Calculated properties

Within r²SCAN, ZnBe3Te4 (I-42m) is found to have a density of 5.21 g/cm³, an energy above competing phases of 10 meV/atom and a cohesive energy of 3.22 eV/atom.
Within r²SCAN, MgGaAlTe4 (#82) is found to have a density of 4.57 g/cm³, an energy above competing phases of 1 meV/atom and a cohesive energy of 3.12 eV/atom.
Within r²SCAN, Hf2C (P42/mnm) is found to have a density of 12.51 g/cm³, an energy above competing phases of 71 meV/atom, a cohesive energy of 7.48 eV/atom and a states at Fermi level of 0.51 per eV per atom.
When MoGe2 (I4/mmm) is measured, the density is 8.91 g/cm³ (β, MoSi2 type, X-ray). Within r²SCAN, beta-MoGe2 (I4/mmm) is found to have a density of 8.88 g/cm³, an energy above competing phases of 47 meV/atom, a cohesive energy of 4.56 eV/atom and a states at Fermi level of 0.12 per eV per atom.
In the lab, Sc2Si2O7 (C2/m) shows a density of 3.3 g/cm³ (thortveitite). thortveitite (scandium pyrosilicate) (#12) was studied in r²SCAN, where its density equals 3.39 g/cm³, its energy above competing phases equals -31 meV/atom and its cohesive energy equals 6.83 eV/atom.
Within r²SCAN, Hf3Pd2In3 (#189) is found to have a density of 11.33 g/cm³, an energy above competing phases of 15 meV/atom, a cohesive energy of 4.82 eV/atom and a states at Fermi level of 0.58 per eV per atom.
Within r²SCAN, strontium zincate (SrZnO2) (#152) is found to have a density of 5.06 g/cm³, an energy above competing phases of 27 meV/atom and a cohesive energy of 4.53 eV/atom.
BiGeTe3 (#148) was studied in r²SCAN+D4, where its density equals 6.41 g/cm³ and its energy above competing phases equals -35 meV/atom.
Within r²SCAN, HfCdZn4 (#216) (no spin) is found to have a density of 9.41 g/cm³, a cohesive energy of 2.22 eV/atom and a states at Fermi level of 0.391 per eV per atom.
Zr3InC2 MAX phase was studied in r²SCAN, where its density equals 6.86 g/cm³, its energy above competing phases equals -14 meV/atom, its cohesive energy equals 6.70 eV/atom and its states at Fermi level equals 0.25 per eV per atom.
Within r²SCAN, Y4AlN3 (#194) is found to have a density of 5.05 g/cm³, an energy above competing phases of 86 meV/atom, a cohesive energy of 5.82 eV/atom and a states at Fermi level of 0.25 per eV per atom.
Within r²SCAN, ZrGa (#141) is found to have a density of 6.96 g/cm³, an energy above competing phases of -53 meV/atom, a cohesive energy of 4.99 eV/atom and a states at Fermi level of 0.47 per eV per atom.
Zn3Al2Te6 (#146) was studied in r²SCAN, where its density equals 5.04 g/cm³, its energy above competing phases equals 18 meV/atom and its cohesive energy equals 2.85 eV/atom.
Within r²SCAN, Nb5Al (#65) is found to have a density of 7.71 g/cm³, an energy above competing phases of 43 meV/atom, a cohesive energy of 6.07 eV/atom and a states at Fermi level of 0.84 per eV per atom.
Within r²SCAN, ZnAlAsSe (R3m) is found to have a density of 4.49 g/cm³, an energy above competing phases of 1 meV/atom and a cohesive energy of 3.35 eV/atom.
As measured, DyAl3 (phase not stated) has a density of 5.267 g/cm³ (X-ray density). L12 DyAl3 was studied in r²SCAN, where its density equals 5.33 g/cm³, its energy above competing phases equals 16 meV/atom and its states at Fermi level equals 0.27 per eV per atom.
In the lab, CaZnOS (P63mc) shows a density of 3.66 g/cm³ (hexagonal, calculated from lattice parameters). Within r²SCAN, CaZnOS (P63mc) is found to have a density of 3.69 g/cm³, an energy above competing phases of 5 meV/atom and a cohesive energy of 4.43 eV/atom.
Within r²SCAN, SrGa2As2O7 (Pnma) is found to have a density of 4.24 g/cm³, an energy above competing phases of 12 meV/atom and a cohesive energy of 4.76 eV/atom.
ScHf5 (#189) was studied in r²SCAN, where its density equals 11.56 g/cm³, its energy above competing phases equals -1 meV/atom, its cohesive energy equals 6.03 eV/atom and its states at Fermi level equals 0.60 per eV per atom.
Within r²SCAN, antiperovskite Ti3AlC is found to have a density of 4.19 g/cm³, an energy above competing phases of -10 meV/atom, a cohesive energy of 5.72 eV/atom and a states at Fermi level of 0.53 per eV per atom.
ZrZn2Sn (#131) was studied in r²SCAN, where its density equals 7.81 g/cm³, its energy above competing phases equals -21 meV/atom, its cohesive energy equals 3.34 eV/atom and its states at Fermi level equals 0.25 per eV per atom.
Experiment gives Hf5Si3 (P63/mcm) a density of 10.8 g/cm³ (D8_8, possibly stabilised by C, N, O or B impurities, X-ray density). Hf5Si3 (#193) was studied in r²SCAN, where its density equals 11.06 g/cm³, its energy above competing phases equals 38 meV/atom, its cohesive energy equals 6.51 eV/atom and its states at Fermi level equals 0.36 per eV per atom.
Sc8CN3 (R-3m) was studied in r²SCAN, where its density equals 3.50 g/cm³, its energy above competing phases equals 25 meV/atom, its cohesive energy equals 5.74 eV/atom and its states at Fermi level equals 0.59 per eV per atom.
Within r²SCAN, Hf4N3 (R-3m) is found to have a density of 13.58 g/cm³, an energy above competing phases of 6 meV/atom, a cohesive energy of 7.44 eV/atom and a states at Fermi level of 0.30 per eV per atom.